DFT results

Within DFT-HSE06, Y7ScO12 (space group C2/c) is found to have a net spin moment of 0.00 μB per atom.